Compound & Space group & Case & Theory & Remark & Result \\
\hline
LaScZn4 & F-43m & - & MS0 & - & average DOS within approximately ±0.4 eV of the Fermi level 0.603 states/eV per atom \\
Cd4ZnS4Se & Imm2 & (100) surface, 8.1 Å film & HSE06 & - & calculated band-gap energy 2.46 eV \\
InGaSe₃ & C2/m & - & r2SCAN+D3(BJ) & - & mean spacing of neighbouring layers 10.40 angstrom \\
sodium aurate & P2₁/m & K-on-Na substitution (KNa), site fraction 1/8 & MACE-MPA-0 (machine-learned potential) & - & substitutional energy 0.03 eV \\
PbP₂O₆ & P2₁/c & neutral H interstitial (Hᵢ), relative to the pure elements, supercell of 72 atoms & WC & doubtful: it includes the strain energy of another functional's geometry & E_form 2.35 eV \\
Cu2CoSiO5 & C2/m & Fe substituting for Co, 1 in 4 & B3PW91 & doubtful & maximum spin magnetic moment on a single atom 3.659 Bohr magnetons \\
Pd₄Cu₃In₂ & C2/m & (010)-oriented surface, 4.0 Å thick & HSE06 & - & workfunction 4.66 eV \\
Nb2CN & Imm2 & (100) surface, 4.5 Å film & PBEsol & - & average DOS within approximately ±0.2 eV of the Fermi level 0.713 states/eV per atom \\
BaNiSn2 & R-3m & - & PET-OMat-S (machine-learned potential) & - & second-order elastic constant C44 34.90 GPa; Poisson's ratio (Voigt–Reuss–Hill average) 0.240; longitudinal acoustic velocity (polycrystalline average) 3.681 km s⁻¹; vt (polycrystal) 2.152 km s⁻¹; ΘD (elastic) 235.1 K \\
Sc₈RuPtPd₄Zn₂ & C2/m & - & vdW-DF-cx & doubtful: it includes the strain energy of another functional's geometry & formation enthalpy -0.82 eV per atom \\
TaNi₆Zn & P4/mmm & W-on-Ta substitution (WTa), site fraction 1/4 & HSE06 & - & substitutional energy 1.28 eV \\
CaPtGe & P213 & (001) surface, 6.4 Å film & PET-OMat-S (machine-learned potential) & - & γ_surf 0.88 J m⁻² \\
Ca₃PtGa₃Sn₂ & P6̄2m & - & PBEsol & - & formation enthalpy -0.67 eV per atom \\
Ba₄As₂ClI & P2/m & Se-on-Cl substitution (SeCl), site fraction 1/4 & PBEsol & - & M_tot per cell 0.996 Bohr magnetons; maximum spin magnetic moment on a single atom 0.191 Bohr magnetons \\
SrMgZn2F8 & Cmmm & (100) surface, 10.1 Å film & PBEsol & - & γ_surf 0.58 J m⁻² \\
Sc₂Zn₂O₅ & R3m & Pb-on-Sc substitution (PbSc) (5-fold site), site fraction 1/8 & HSE06 & - & substitutional energy 9.08 eV \\